Computed values

r²SCAN predicts that tetragonal YHf2Ga9 in P4/mmm, tetragonal has an ε2^inter(0.5 eV) of 158, an ε2^inter(0.75 eV) of 66, an ε2^inter(1 eV) of 35, an ε2^inter(1.25 eV) of 26, an ε2^inter(1.5 eV) of 21 and an ε2^inter(2 eV) of 23.

r2SCAN+U gives orthorhombic TlMnAlF6 in Imma, orthorhombic an E_form of -3.17 eV atom⁻¹.

r2SCAN+rVV10 gives monoclinic TlHfSe2F in P2_1/m, monoclinic an electric field gradient (EFG) Vzz at thallium nuclei of -5.54 ×10²¹ V/m², a Tl-site field-gradient asymmetry parameter of 0.83, an electric field gradient (EFG) Vzz at hafnium nuclei of -14.6 ×10²¹ V/m², a Hf-site field-gradient asymmetry parameter of 0.14, a modulus of the hafnium nuclear quadrupole coupling e²Qq/h of 1192 MHz and a highest NQR transition frequency for Hf of 255 MHz.

HSE predicts that monoclinic C10H8Cu2N8 in P2_1/c, monoclinic has a computed band gap Eg of 1.83 eV.

r²SCAN gives tetragonal Gd2Zr2O5Se2 in I4/mmm, tetragonal a Curie–Weiss θ of -7.0 K.

r²SCAN gives orthorhombic SrAg2VS4 in I222, orthorhombic a G of 16.3 GPa, an elastic modulus of 44.2 GPa, a Poisson's ratio σ of 0.35, a crystallographic density Dx of 4.52 g/cm3, a B of 48.6 GPa and a universal anisotropy factor AU of 0.18.

r²SCAN gives tetragonal Y2Ga9Sn in P4/mmm, tetragonal a spectral width of the indefinite-permittivity range of 0.00 eV and a mean interband ε″ (800–2500 nm) of 91.

r²SCAN predicts that tetragonal Sc2Hf2Ag in I4/mmm, tetragonal has a CIELAB lightness of 79, a colour parameter a* of 1, a CIELAB b* of 12 and a metric chroma C*ab of 12.